| crystal | symmetry | case | theory | result |
|---|---|---|---|---|
| L12 Fe3Pt | Pm-3m | (111) surface, 8.6 Å film | r2SCAN | net magnetic moment 2.38 μB per atom |
| WMo2(001) | No. 69 | t_film = 6.7 Å | PBE | work function 4.65 eV |